DFT results

r²SCAN+rVV10 predicts that non-polar orthorhombic (Pbcn) HfO2 with Y on 3.12% of the cation sites, Sc on 3.12% of the cation sites and compensating vacancies on 1.56% of the O sites (stress-free, one quasi-random Hf30YScO63 cell) has a mean Bader charge of Y of 2.26 e, a mean Bader charge of Hf of 2.73 e, a mean Bader charge of Sc of 2.10 e and a mean Bader charge of O of -1.37 e.
r²SCAN+rVV10 predicts that polar Pca2₁ HfO2 containing Y on 6.25% of cation sites together with compensating O-site vacancies on 1.56% of O sites ((001) growth plane, +3% biaxial strain, disorder represented by a single quasi-random Hf30Y2O63 supercell) has a mean Bader charge of Y of 2.25 e, a mean Bader charge of Hf of 2.73 e and a mean Bader charge of O of -1.37 e.
r²SCAN+rVV10 gives yttrium-doped tetragonal ZrO2 (space group P42/nmc) with Y on 6.25% of its cation sites and compensating vacancies on 1.56% of its O sites (σ = 0, single SQS configuration, Zr30Y2O63) a mean Bader charge of Y of 2.26 e, a mean Bader charge of Zr of 2.69 e and a mean Bader charge of O of -1.35 e.
r²SCAN+rVV10 predicts that antipolar HfO2 (orthorhombic, Pbca, No. 61) with cation-site occupancies of 6.25% Y and 3.12% Ti and a compensating O-site vacancy fraction of 1.56% (σ = 0, single SQS configuration, Hf29Y2TiO63) has a mean Bader charge of Y of 2.25 e, a mean Bader charge of Hf of 2.73 e, a mean Bader charge of Ti of 2.35 e and a mean Bader charge of O of -1.36 e.